orthorhombic Lu2Ni2In(111) surface [Cmmm, #65], spin-restricted / r2SCAN+rVV10 / work function: 3.86 eV
hexagonal barium disilicide (BaSi2) [P6/mmm, #191], (20-21) face / DFT-PBE / work function: 2.83 eV
orthorhombic Y2Ru2Al(010) surface [Cmmm, #65] / DFT-r2SCAN / work function: 4.13 eV
ThCu2Si2 [I4/mmm], (103) surface / DFT-r2SCAN / work function: 3.78 eV
cubic TaMo(211) surface [Pm-3m, #221] / r2SCAN+rVV10 / work function: 4.07 eV
monoclinic tungsten trisulfide (WS3) [P2_1/m, #11], (10-2) face / r2SCAN+rVV10 / work function: 5.75 eV
orthorhombic Ba3SnO(100) surface [Imma, #74] / r2SCAN+rVV10 / work function: 1.70 eV
hexagonal BaPd2(10-12) surface [P6/mmm, #191] / DFT-PBE / work function: 2.93 eV